{"formula": "SiHI2 adsorbed on Co/Si-terminated CoSi(100) precovered with 1.3 iPr-amd per nm²", "case": "1.56 nm² cell, iPr-amd: N,N'-diisopropylacetamidinate", "xc": "RPBE//rev-vdW-DF2", "remark": "the same calculation in rev-vdW-DF2 missed its lab check on clean surfaces; a bond is so stretched that an adsorbate may be little more than its pieces", "formation energy taking HI(g), SiH4(g) and H2(g) as reference states [eV]": -1.72}
{"formula": "Hf0.5Zr0.5O2:Al,F (P21/c monoclinic) with 6.25% cation-site Al and 3.12% anion-site F", "case": "stress-free, one quasi-random Hf15Zr15Al2O62F2 cell", "xc": "PBEsol", "average clamped static dielectric constant": 19.0, "ε_min^S (static, smallest principal value)": 15.8, "median principal value of the static relative permittivity tensor, constant strain": 20.2, "largest principal static relative permittivity ε^S": 20.9}
{"formula": "InGaZnO4 (amorphous, low density, 4.75 g/cm³)", "case": "O atom (neighbours Zn at 2.01 Å (which has 4 O), Ga at 2.02 Å (3 O), In at 2.21 Å (5 O), In at 2.21 Å (4 O); 2.51 Å from the defect) at an O vacancy (charge 0; the missing O was bonded to 2 In and 1 Ga; nearest metals Ga at 1.4 Å, In at 1.7 Å, In at 2.3 Å, Ga at 3.3 Å and Zn at 3.8 Å)", "xc": "r²SCAN with half a core hole", "remark": "such values missed their lab check; a learned potential made the glass", "O K-edge XANES onset shift (same atom, with defect minus without) [eV]": -0.88, "O K-edge NEXAFS centroid shift referenced to the same atom without the defect [eV]": -0.49}
{"formula": "α-quartz SiO2", "case": "Ga(Si)-Ga(Si) complex, charge -1, spin 1/2, about C1 symmetry, nucleus: O with 1 Si at 1.58 Å and 1 Ga at 1.78 Å, 2.91 Å from the atom with the most spin", "xc": "PBEsol on HSE06 geometries", "¹⁷O hyperfine coupling (A_xx + A_yy + A_zz)/3 [MHz]": 0.11, "axial component of the ¹⁷O hyperfine tensor, (A∥ − A_iso)/2 [MHz]": -10.5, "¹⁷O NQCC [MHz]": -4.72, "spin density integrated over the atom's Voronoi cell [electrons]": 0.065}
{"formula": "gaseous CdO", "case": "name: cadmium monoxide", "xc": "G0W0@ωB97X-D3(BJ)//ωB97X-D3(BJ)", "remark": "not checked against measurements; spin-contaminated", "electron binding energy of occupied level 2, numbered downward from the highest with degenerate levels taken together [eV]": 10.1, "electron binding energy of occupied level 3, numbered downward from the highest with degenerate levels taken together [eV]": 10.8, "electron binding energy of occupied level 4, numbered downward from the highest with degenerate levels taken together [eV]": 11.2, "electron binding energy of occupied level 5, numbered downward from the highest with degenerate levels taken together [eV]": 11.5, "electron binding energy of occupied level 6, numbered downward from the highest with degenerate levels taken together [eV]": 12.7, "electron binding energy of occupied level 7, numbered downward from the highest with degenerate levels taken together [eV]": 18.5}
{"formula": "monoclinic HfO2", "sg": "P21/c", "case": "La on Hf's site next to Lu on Hf's site, charge -1, spin 1/2, about C1 symmetry, nucleus: Hf with 7 O at 2.04 to 2.22 Å, 3.03 Å from the atom with the most spin", "xc": "HSE06", "remark": "this charge is never the stable one", "spin density integrated over the atom's Voronoi cell [electrons]": -0.005, "N_d↑ − N_d↓ in the atom's PAW sphere [electrons]": -0.004}
{"formula": "Li+Nb co-substituted rocksalt GaN (cation-site fractions: 4.17% Li, 4.17% Nb)", "case": "stress-free, one quasi-random Ga44Li2Nb2N48 cell", "xc": "PBEsol", "remark": "the same calculation in r2SCAN+rVV10 missed its lab check", "relative energy with respect to the wurtzite phase [meV per formula unit]": 706.7}
{"formula": "Bi_3 supported on β-Si3N4 (10-10) with 4.5 NH2 per nm² and 4.5 NH per nm²", "case": "lowest form found, unreacted with the surface", "xc": "rev-vdW-DF2", "remark": "the same calculation in r2SCAN+rVV10 missed its lab check", "per-atom dissociation energy of the supported cluster into isolated adatoms [eV]": 1.76, "per-atom atomization energy of the supported cluster, to free atoms and the bare surface [eV]": 2.10}
{"formula": "amorphous In-Ga-Zn oxide (In:Ga:Zn = 1:1:4)", "case": "O vacancy (charge +1)", "xc": "LAK on r²SCAN geometries", "remark": "not checked against measurements; a learned potential made the glass; such forms are almost never the stable ones; some sites may ionize in a larger cell", "total In, Ga and H hyperfine broadening of the ESR signal (1σ), average of 22 sites [mT]": 71.1, "σ of the entire EPR pattern (In, Ga and H hfs), min of 22 sites [mT]": 2.6, "σ of the entire EPR pattern (In, Ga and H hfs), max of 22 sites [mT]": 412.3, "SD (1σ) of the rms width of the whole EPR hyperfine pattern (In, Ga and H nuclei, 22 sites) [mT]": 94.3}
{"formula": "dimerized Si0.5Ge0.5(100) (2×1) with one Cl adsorbed on every dimer atom", "case": "one impact of a neutral 50 eV Ar atom, incident at 75° from the normal, on a line that passes 1.85 Å from Cl 1.9 Å above the top and 1.08 Å from Cl 2.0 Å above the top, slab at 0 K", "xc": "r²SCAN molecular dynamics", "remark": "one trajectory, not a mean", "maximum depth d_max of Ar below the topmost host atom (negative above it) [Å]": -2.85, "closest approach d_min of the incident particle to any Cl atom [Å]": 1.87, "highest recoil energy among the slab's silicon atoms [eV]": 0.87, "highest recoil energy among the slab's germanium atoms [eV]": 1.28, "highest recoil energy among the slab's chlorine atoms [eV]": 3.53}
{"formula": "diamond cubic Si", "sg": "Fd-3m", "case": "Au(Si)-Se(Si) complex, charge +2, spin 1/2, about Cs symmetry, nucleus: Si with 4 Si at 2.35 to 2.36 Å, 3.76 Å from the atom with the most spin, mean of 2 alike", "xc": "DD-PBE0 on HSE06 geometries", "remark": "the isotropic part lacks core polarization", "isotropic hyperfine constant a(²⁹Si) [MHz]": -15.0, "²⁹Si anisotropic HFCC A_aniso (A∥ = A_iso + 2A_aniso) [MHz]": -4.62}
{"formula": "wurtzite AlN", "sg": "P63mc", "case": "Pd on Al's site, charge -1, spin 1, about Cs symmetry, nucleus: N with 4 Al at 1.90 to 1.91 Å, 3.04 Å from the atom with the most spin", "xc": "HSE06", "N_p↑ − N_p↓ in the atom's PAW sphere [electrons]": 0.020}
{"formula": "amorphous oxide of In and Ga in the atomic ratio 1:2", "case": "Ga atom (with a share of the trapped electrons; neighbours O at 1.85, 1.92 and 2.00 Å; nearest metal Ga at 2.46 Å; 3.93 Å from the defect) at interstitial H (charge -1; as a hydroxyl; nearest metals In at 2.5 Å, In at 2.5 Å, Ga at 2.5 Å, Ga at 2.6 Å and In at 2.6 Å)", "xc": "HSE06 on r²SCAN geometries", "remark": "such values missed their lab check; a learned potential made the glass; metals trap two of the electrons, and in HSE06 such forms are almost never as stable as charge +1; the sign means little, as η is near 1", "C_Q (e²qQ/h) of ⁷¹Ga [MHz]": -30.6, "electric-field-gradient (EFG) asymmetry η": 0.89}
{"formula": "amorphous SiOₓ with x = 1.75 (modelled as Si40O70)", "case": "one NH3 molecule, at one cell's bottleneck, in a ring of 8 Si and 8 O atoms, centred 2.12 Å from the nearest atom of the undisturbed glass, closest contact H to O 2.26 Å, at the transition state", "xc": "r²SCAN+rVV10", "remark": "the glass is a bond-switching model", "highest harmonic frequency of the guest (host atoms fixed) [cm⁻¹]": 3630, "ω_harm of the guest (2nd highest mode, fixed host) [cm⁻¹]": 3610, "3rd highest harmonic vibrational wavenumber of the guest in the rigid glass [cm⁻¹]": 3490, "4th highest harmonic normal-mode frequency of the gas species with the glass network fixed [cm⁻¹]": 1660, "5th highest harmonic normal-mode frequency of the gas species with the glass network fixed [cm⁻¹]": 1630, "6th highest harmonic normal-mode frequency of the gas species with the glass network fixed [cm⁻¹]": 1090}
{"formula": "H transfer from HCOOH* to dmap*, giving Hdmap* and HCOO*, on Ni(111)", "case": "Hdmap: 1-dimethylamino-2-propanol, dmap: 1-dimethylamino-2-propoxide", "xc": "harmonic transition-state theory on r²SCAN+rVV10//rev-vdW-DF2", "remark": "the same calculation in rev-vdW-DF2 missed its lab check on barriers; no saddle was found on the path", "log10 of the forward rate coefficient in s⁻¹ per surface site at 200 °C, for unit coverages of the reactants": 10.2, "log10 of the forward rate coefficient in s⁻¹ per surface site at 300 °C, for unit coverages of the reactants": 10.7, "log10 of the forward rate coefficient in s⁻¹ per surface site at 400 °C, for unit coverages of the reactants": 11.0, "log10 of the reverse rate coefficient in s⁻¹ per surface site at 300 °C, for unit coverages of the reacting species": 12.3}
{"formula": "a-GeSe2", "case": "reaction Ge-Se + HCl → Ge-Cl + H-Se of one molecule with one Ge-Se bond, at the bond with the lowest transition state found", "xc": "r²SCAN on r²SCAN+rVV10 geometries", "remark": "barely checked against measurements; a learned potential made the glass; probably about 0.2 eV too low, to judge by coupled cluster on molecules", "activation barrier ΔE‡ referenced to the molecule's most stable precursor state at the bond [eV]": 0.70}
{"formula": "Nb1 Si2", "sg": "P6_222", "case": "P(i), under 1 bar of P2, if no compound forms", "xc": "RPBE on rescaled r²SCAN geometries", "remark": "not checked against measurements", "log10 of the equilibrium concentration of dissolved P in atoms per host atom at 100 °C": -37.9, "log10 of the equilibrium concentration of dissolved P in atoms per host atom at 400 °C": -23.4, "log10 of the equilibrium concentration of dissolved P in atoms per host atom at 800 °C": -16.6}
{"formula": "adsorbed CF3C(O)O on Rh(100)", "xc": "rev-vdW-DF2", "closest O(ads)–Rh(surf) contact [Å]": 2.09, "O–C bond length in the adsorbate [Å]": 1.26, "adsorbate C–C bond length [Å]": 1.55, "longest C–F bond in the adsorbed species [Å]": 1.36}
{"formula": "Ir(cod)Cp adsorbed on Ir(111) precovered with 5.6 NH per nm²", "case": "1.61 nm² cell, cod: 1,5-cyclooctadiene", "xc": "r²SCAN+rVV10//rev-vdW-DF2", "remark": "the same calculation in rev-vdW-DF2 missed its lab check on clean surfaces; the layer has a lower arrangement that the search missed; the search may have missed a lower arrangement of the layer", "formation energy (against Ir(cod)Cp(g)) [eV]": -1.27}
{"formula": "gaseous Y(SH)", "case": "name: (sulfanyl)yttrium", "xc": "binary-encounter-Bethe (BEB) theory on G0W0 levels//ωB97X-D3(BJ)", "remark": "not checked against measurements", "total electron ionization cross section at 8 eV [Å²]": 1.23, "total electron ionization cross section at 10 eV [Å²]": 2.55, "total electron ionization cross section at 12 eV [Å²]": 4.13, "total electron ionization cross section at 15 eV [Å²]": 6.15, "total electron ionization cross section at 20 eV [Å²]": 8.45, "total electron ionization cross section at 30 eV [Å²]": 10.6}
{"formula": "lone Cl adatom on an octahedrally coordinated (1T) PtSe2 monolayer", "xc": "rev-vdW-DF2", "remark": "the same calculation in r2SCAN+rVV10 missed its lab check on barriers", "adatom migration barrier for hopping in the most favourable direction [eV]": 0.175}
{"formula": "amorphous organosilicate dielectric (SiCOH) averaging 0.33 methyl groups per silicon atom (simulated as Si30C10O55H30)", "case": "reaction Si-O + CH3OH → Si-OCH3 + H-O of one molecule with one Si-O bond, at one 1.62 Å bond picked for a low transition state, with the attacked Si bonded to 4 O, and the leaving O to 2 Si at an angle of 122° to the bond", "xc": "PBE0-D3(BJ) on r²SCAN+rVV10 geometries", "remark": "not checked against measurements; the glass is a bond-switching model", "initial-state energy (molecule next to the bond) referenced to the free gas and the bare glass [eV]": -0.58}
{"formula": "adsorbate-free β-Ga2O3(010)", "case": "surface Ga atom (bonded to 4 O; 0.7 Å below the adsorbate-free surface's top heavy atom) beside reacted H2 (split into H (on Ga) and H (on O)), coverage 0.73 per nm²", "xc": "r²SCAN on r²SCAN+rVV10 geometries", "remark": "the surface is metastable, as it has a lower form; other products may be lower", "ground-state q_Bader(Ga) [e]": 1.86, "Ga Bader charge (core-hole state, incl. hole charge) [e]": 2.22}
{"formula": "2H-MoSe2", "sg": "P6_3/mmc", "case": "Ca(Mo)", "xc": "r²SCAN+rVV10", "QTAIM charge of the Ca atom with the defect in the 0 charge state [e]": 1.31, "QTAIM charge of the Ca atom with the defect in the -1 charge state [e]": 1.29, "QTAIM charge of the Ca atom with the defect in the -2 charge state [e]": 1.29}
{"formula": "bare Ru(0001)", "case": "band of the W-Cl stretch of Cl bonded to Ru and W (one mode per cell) at the reacting site after the step WCl4* → WCl3* + Cl* (earlier: WCl5 dissociates at its bond to Cl), 1.0 nm² cell", "xc": "r²SCAN+rVV10", "remark": "not checked against measurements; the product may have lower forms", "out-of-plane IR intensity per cell [km/mol]": 1.8}
{"formula": "cubic Y2O3", "sg": "Ia-3", "case": "Ca(Y)-N(O) complex, charge +2, spin 1, on the Y site with 6 O at a mean 2.28 Å, about C1 symmetry, nucleus: Y with 5 O at 2.16 to 2.31 Å and 1 N at 2.70 Å, 2.7 Å from the atom with the most spin", "xc": "DD-PBE0 on HSE06 geometries", "remark": "the isotropic part lacks core polarization", "isotropic part of the ⁸⁹Y hyperfine tensor [MHz]": -2.69, "anisotropic ⁸⁹Y hyperfine parameter b (A∥ = a + 2b) [MHz]": -1.03}
{"formula": "interstitial H in amorphous In-W-Zn oxide (In:W:Zn = 3:1:2)", "case": "155-atom sample no. 6", "xc": "HSE06 (relaxed in HSE06) + transition-state theory with r²SCAN prefactors", "remark": "a learned potential made the glass; the activation energy is too high, to judge by measurements on In-Ga-Zn oxides", "log10 defect diffusivity (cm²/s), 100 °C, E_F at conduction band minimum, trapping at q = -1": -25.0, "log10 defect diffusivity (cm²/s), 200 °C, E_F at conduction band minimum, trapping at q = -1": -19.7, "log10 defect diffusivity (cm²/s), 300 °C, E_F at conduction band minimum, trapping at q = -1": -16.2, "log10 defect diffusivity (cm²/s), 400 °C, E_F at conduction band minimum, trapping at q = -1": -13.8}
{"formula": "Hf1 N1", "sg": "Fm-3m", "xc": "r2SCAN", "remark": "not checked against measurements", "bulk Sharvin conductance per unit area in the [001] direction at 300 K [×10¹⁵ S/m²]": 1.07}
{"formula": "O-site vacancy in 5:1 In:La amorphous oxide (cation atomic ratio)", "xc": "DD-PBE0", "remark": "a learned potential made the glass; leaves out levels buried in the valence band; some of its traps are shallow in r2SCAN, and may ionise in a larger cell", "σ of the occupied KS defect level over sites, charge 0 [eV]": 0.42}
{"formula": "amorphous oxide of In and Zn in the atomic ratio 1:2", "case": "Zn atom (bonded to 4 O; 3.91 Å from the defect) at an O vacancy (charge 0; the missing O was bonded to 4 Zn; nearest metals Zn at 1.4 Å, Zn at 1.6 Å, Zn at 1.7 Å, Zn at 2.3 Å and Zn at 3.1 Å)", "xc": "HSE06 on r²SCAN geometries", "remark": "such values missed their lab check; a learned potential made the glass", "⁶⁷Zn quadrupolar coupling constant C_Q [MHz]": 16.8}
{"formula": "reaction Al(CH3CH(CH2)CH3)2(Me-amd)* → Al(CH3CH(CH2)CH3)2* + Me-amd* on Al-terminated NiAl(100)", "case": "Me-amd: N,N'-dimethylacetamidinate", "xc": "optB88-vdW//rev-vdW-DF2", "remark": "the same calculation in rev-vdW-DF2 missed its lab check", "forward activation barrier from the adsorbed reactant [eV]": 0.52, "transition-state energy referenced to the vapour-phase reactant [eV]": -2.71}
{"formula": "amorphous oxide with a metal composition of In:Ga:Zn = 1:4:1", "case": "O atom (neighbours Ga at 1.86 Å (which has 4 O), Ga at 1.92 Å (5 O), In at 2.09 Å (5 O)), defect-free, quenched sample 2, 1 eV broadening, energy scale calibrated to ZnO's measured peak", "xc": "r²SCAN with half a core hole", "remark": "not checked against measurements; a learned potential made the glass", "O K-edge absorption intensity at the top of peak 1 of 2 (as a cross section) [Mb]": 1.18, "maximum cross-section σ_max of O K-edge absorption peak 2 of 2 [Mb]": 1.14}